Simulation summary

When Nb4V2CN5 [P3m1] is calculated with r2SCAN+SOC, the electronic density of states near the Fermi level (within about 0.4 eV) is 0.328 states/eV per atom.
When the (010) surface of SrSbS2I [P21/m] (13.1 Å film) is calculated with r2SCAN meta-GGA, the conduction band minimum below the vacuum level is 3.1 eV.
We ran BEEF-vdW on HfNiGe (10-10) [P6_3mc] (14.0 Å film) and found that its electron work function is 5.0 eV.
We ran r2SCAN meta-GGA on HfV2O6 [C2/m] and found that its formation energy is -3.0 eV/atom.
We ran HSE06 hybrid DFT on the S_{N} defect (site 5 of 5) in V2W4CN5 [P3m1] (20% S) and found that its electronic density of states near the Fermi level (within about 0.4 eV) is 0.237 states/eV per atom.
When the neutral V_{Sr} defect in Sr2MgIr3Sb4 [P-4m2] (30-atom cell, from the pure elements) is calculated with DFT (PBEsol), the E_form is 3.7 eV.
When a (11-20)-oriented film of Pt2NiAg (about 8 Å thick) is calculated with HSE12, the calculated energy band gap is 0.0 eV.
We ran r2SCAN meta-GGA on AgCo2NiF8 (010) [Cmmm] (10.2 Å film) (remark: not the ground state) and found that its electron work function is 6.5 eV.